Q: What does LAK give for MoSi<sub>2</sub>C<sub>3</sub> (#44)?
A: The density of states within about 0.2 eV of the Fermi level is 0.302 states/eV per atom.

Q: What does HISS give for Ti<sub>2</sub>VSi<sub>2</sub> (#127) (+0.5% [110] uniaxial strain)?
A: The density of states within about 0.2 eV of the Fermi level is 0.315 states/eV per atom, the energy relative to the unstrained cell is 0.334 meV/atom and the uniaxial stress, positive in tension is 1.434 GPa.